scheelite-type barium tungsten oxide, at the r2SCAN geometry by r2SCANh -> calculated minimum vertical gap between the valence and conduction bands 6.15 eV